First-principles data

Task: estimate the DFT-PBEsol result for Ar migration by the interstitial mechanism in rutile GeO2 [P42/mnm] (path: the lowest for long-range travel along one line, charge 0) (remark: not checked against measurements).
Answer: Em 0.27 eV, migration volume (positive if pressure raises the barrier) 2.2 Å3, dE_m/dε for in-plane biaxial strain, (001) plane (ε > 0 in tension) -54 meV/%, minimum strain derivative of the migration barrier over orientations, uniaxial stress along [100] (tensile strain positive) -47 meV/% and highest change in migration barrier per unit tensile strain over all orientations, uniaxial stress along [100] 20 meV/%

Q: What does PBEsol on r²SCAN geometries give for W migration by the vacancy mechanism in Ni2Al3 [P-3m1] (on Al's site, paired with a vacancy of Al) (remark: not checked against measurements; activation energies built on it missed their lab check)?
A: The migration barrier within the (001) plane is 0.98 eV, the upper bound on the migration barrier for three-dimensional diffusion is 1.28 eV and the highest saddle-point energy for solute jumps, relative to the most stable solute–vacancy pair is 0.98 eV.

Q: What does PBEsol on r²SCAN geometries give for Ta diffusion by exchange with a vacancy in RuTi [Pm-3m] (Ta substituting for Ru together with an Ru vacancy as the initial state, whose lowest-energy solute-vacancy complex places Ta on an Ti site) (remark: not checked against measurements; an upper bound; activation energies built on it missed their lab check)?
A: The migration barrier in all three dimensions is 3.71 eV and the highest saddle-point energy for solute jumps, relative to the most stable solute–vacancy pair is 1.88 eV.

Task: estimate the DFT-r2SCAN result for diffusion of the pair of substitutional Cl and a vacancy on Al sites along the (211) twin boundary in θ-CuAl2 (remark: not checked against measurements; a lower path may exist).
Answer: ΔEm ([01-1]) 1.20 eV, in-plane diffusion barrier normal to [01-1] 1.20 eV, lowest activation energy for migration along the boundary minus that in the bulk -0.02 eV and migration barrier in the easiest direction minus the bulk's, plus the segregation energy -0.54 eV

Task: estimate the PBEsol on r²SCAN geometries result for Cr_i migration in Ti5Si3 [P63/mcm] (remark: not checked against measurements; too small to resolve in some methods).
Answer: migration barrier Em (∥ [001]) 0.12 eV and migration barrier in all three dimensions 2.17 eV

Task: estimate the DFT-r2SCAN result for Cd diffusion by exchange with a vacancy in V2AlC [P63/mmc] (on the Al sublattice, in a pair with one Al vacancy) (remark: not checked against measurements; activation energies built on it missed their lab check).
Answer: migration barrier within the (001) plane 0.83 eV and highest saddle-point energy for solute jumps, relative to the most stable solute–vacancy pair 0.64 eV

Q: What does optB86b-vdW on r²SCAN geometries give for Os diffusion by exchange with a vacancy in W [Im-3m] (on the W sublattice, in a pair with one W vacancy) (remark: not checked against measurements)?
A: The migration barrier in all three dimensions is 1.60 eV, the highest saddle-point energy for solute jumps, relative to the most stable solute–vacancy pair is 1.39 eV and the solute–vacancy binding enthalpy at 0 K (positive when the pair is bound) is 0.49 eV.

Q: What does RPBE on r²SCAN geometries give for Ta_i migration in TiSi [Pnma] (b < c < a) (remark: not checked against measurements)?
A: The migration barrier within the (100) plane is 1.71 eV, the migration barrier in all three dimensions is 1.77 eV and the highest saddle-point energy along the Ta diffusion path relative to bulk Ta is 6.95 eV.